DFT results

crystal & symmetry & method & result \\
\hline
cesium zinc silver selenide CsZnAgSe2 & Cmme & DFT-r2SCAN & ρ 5.235 g/cm^3; average nearest-neighbour interatomic distance 2.735 Å; a 6.180 Å; lattice parameter b 14.24 Å; lattice parameter c 6.690 Å; Zn–neighbour distance averaged over the 4 closest atoms 2.497 Å \\
lead silicide PbSi3 & P3m1 & DFT-r2SCAN & ρ 4.952 g/cm^3; average nearest-neighbour interatomic distance 2.438 Å; a 4.072 Å; lattice parameter c 6.807 Å; average Pb-site bond length (4 nearest neighbors) 2.607 Å \\